rhombohedral ZrOHI (R-3m, rhombohedral) (8 GPa) was studied in rVV10, where its lowest optical phonon frequency at Γ (imaginary shown as negative) equals 66.79 1/cm.
cubic MnSn intermetallic (P2_13, cubic) was studied in PET-OMat-S (machine-learned potential), where its lowest optical phonon frequency at Γ (imaginary shown as negative) equals 82.32 1/cm.
Within PET-OMAD-S (machine-learned potential), rhombohedral ordered Ge0.6Si0.4 (R-3m, rhombohedral) (under biaxial strain of +3% in the (0001) plane) is found to have a V/N of 22.5 Å³ per atom.
Within SevenNet-0 (machine-learned potential), hexagonal Mn2CSb (P6_3/mmc, hexagonal) (in the Nb2CSb lattice) is found to have a lowest optical phonon frequency at Γ (imaginary shown as negative) of -36.51 1/cm.
orthorhombic Si2Ge3C (Imm2, orthorhombic) (under biaxial strain of -0.5% in the (001) plane) was studied in r²SCAN, where its lowest optical phonon frequency at Γ (imaginary shown as negative) equals 105.0 1/cm.
Within PET-OMat-S (machine-learned potential), rhombohedral LuScB2O6 (R-3, rhombohedral) (ε_[0001] = -1%, uniaxial) is found to have an E_strained − E_unstrained of 0.462 meV atom⁻¹ and a σ_uniaxial (tensile > 0) of -1.344 GPa.
orthorhombic AgAlTeSe (I2_12_12_1, orthorhombic) was studied in GGA-PBEsol, where its directional harmonic mean hole mass ⟨1/m_h*⟩⁻¹ equals 0.304 m_0, its Hill shear modulus equals 17.23 GPa, its aggregate Young's modulus Y (VRH) equals 46.70 GPa, its largest normal-mode wavenumber at the simulation cell's Brillouin-zone center equals 338.3 1/cm, its mixing energy relative to AgAlTe2 and AgAlSe2 in the I-42d structure equals 15.16 meV atom⁻¹ and its Poisson's ratio ν_H in the Hill approximation equals 0.355.
Within SCAN, tetragonal ordered BeS0.5Se0.5 (P-4m2, tetragonal) is found to have a calculated lowest direct band-gap energy E_dir of 3.204 eV.
BaSnF6 (R-3m) was studied in GGA-PBEsol, where its V/N equals 15.0 Å³ per atom.
Within WC, tetragonal sodium indium gallium selenide Na2InGaSe4 (I-4, tetragonal) (1 GPa) (remark: doubtful: it relaxed to a cell whose proportions differ from the given one's by over 8%) is found to have a V/N of 26.8 Å³ per atom.
orthorhombic CaSi3Ge (Fmm2, orthorhombic) was studied in vdW-DF-cx, where its calculated bandgap energy equals 0.00 eV.
triclinic Al2SeSBr2 (P-1, triclinic) was studied in r2SCAN+D3(BJ)-ATM (remark: doubtful), where its conduction-band effective mass equals 0.48 m_0.
Within GGA-PBEsol, Cs2LiRhF6 (P-3m1) is found to have a lowest optical phonon frequency at Γ (imaginary shown as negative) of 33.07 1/cm, a mean electronic dielectric constant ε_∞ of 2.546, a zero-frequency electronic refractive index (directional average) of 1.596 and an optical anisotropy Δn (n_e − n_o) of 0.023.
Within LAK, tetragonal InScCu2O2Te2 (P4mm, tetragonal) (5 GPa) is found to have a N(E) within ~0.2 eV of E_F of 0.212 states/eV per atom.
tetragonal lanthanum cobalt nickel arsenide LaCoNiAs2 (I-4m2, tetragonal) (ε_[001] = -2%, uniaxial) was studied in r²SCAN (remark: doubtful: it relaxed to a cell whose proportions differ from the given one's by over 8%), where its magnetization M equals 0.37 μB per atom.
Within r²SCAN, rhombohedral lanthanum rhodium germanide La2Rh3Ge (R-3m, rhombohedral) is found to have a N(E) within ~0.2 eV of E_F of 0.471 states/eV per atom, a ħω_p (directional average) of 4.431 eV, an intraband plasma frequency ω_p (E ∥ ab) of 3.966 eV, a c-axis unscreened plasma energy of 5.238 eV, a mean ρ_0 × λ over crystal directions of 14.10 10⁻¹⁶ Ω m² and a ρ_0λ within the basal plane of 16.71 10⁻¹⁶ Ω m².
Within r²SCAN, Ni2CuIn (P4/mmm) is found to have a V/N of 13.0 Å³ per atom.
tetragonal Pt3CuAl2 intermetallic (P4/mmm, tetragonal) was studied in MACE-MPA-0 (machine-learned potential), where its lowest optical phonon frequency at Γ (imaginary shown as negative) equals 60.79 1/cm.
Within LDA, Ba2SrCl6 (P-62m) is found to have a conduction-band effective mass of 0.55 m_0.
Ta2MoN3 (R32) (+1% uniaxial strain along [0001]) was studied in HISS (remark: without LO-TO splitting), where its highest phonon wavenumber at q = 0 (without LO–TO splitting) equals 616 1/cm.
SrTiBr6 (R-3m) was studied in r²SCAN, where its directional harmonic mean hole mass ⟨1/m_h*⟩⁻¹ equals 3.187 m_0.
Within HSE06+BSE, the calcium oxide CaO (under biaxial strain of -3% in the (111) plane) is found to have a n(589 nm) with excitonic effects of 2.062. In the lab, unstrained CaO (lime, rock-salt, Fm-3m) shows a refractive index of 1.846 (at 530 nm).
orthorhombic FeIr5 intermetallic (Cmmm, orthorhombic) (ε_[100] = +2.4%, uniaxial) was studied in optB88-vdW, where its N(E) within ~0.4 eV of E_F equals 1.086 states/eV per atom and its largest atomic spin magnetic moment equals 2.491 Bohr magnetons.
tetragonal silver zinc tin sulfide Ag2ZnSnS4 (I-42m, tetragonal) was studied in LDA (remark: doubtful: the gap is so narrow that the bands may be crossed or inverted), where its calculated lowest direct band-gap energy E_dir equals 0.098 eV.
Within HSE, K2CdBr2Cl2 (C2/m) (-1.5% biaxial strain in the (001) plane) (remark: without LO-TO splitting) is found to have a highest phonon wavenumber at q = 0 (without LO–TO splitting) of 227 1/cm.
Within GGA-PBEsol, hexagonal indium antimonide In2Sb (P6_3/mmc, hexagonal) is found to have a heat of formation of -0.01 eV atom⁻¹.
orthorhombic SiSe2 (Ibam, orthorhombic) (8 GPa) was studied in HSE06+D3, where its lowest optical phonon frequency at Γ (imaginary shown as negative) equals 96.99 1/cm.
Within r2SCAN+SOC, tetragonal LaNb2Ru3 intermetallic (P4/mmm, tetragonal) (under biaxial strain of +2.4% in the (100) plane) is found to have a V/N of 18.6 Å³ per atom.
Ti3GeO8 (Pmmm) was studied in GGA-PBEsol, where its calculated bandgap energy equals 1.42 eV.
tetragonal potassium gold hydride K2AuH5 (I4mm, tetragonal) was studied in HSE, where its calculated lowest direct band-gap energy E_dir equals 2.645 eV.
Within r2SCAN+D3(BJ)-ATM, monoclinic Ag2SiS3 (Cc, monoclinic) (ε_[010] = -1%, uniaxial) is found to have a calculated bandgap energy of 1.82 eV.
monoclinic SrH2PbO2BrCl (Cm, monoclinic) was studied in GGA-PBEsol, where its mean electronic dielectric constant ε_∞ equals 3.937 and its zero-frequency electronic refractive index (directional average) equals 1.984.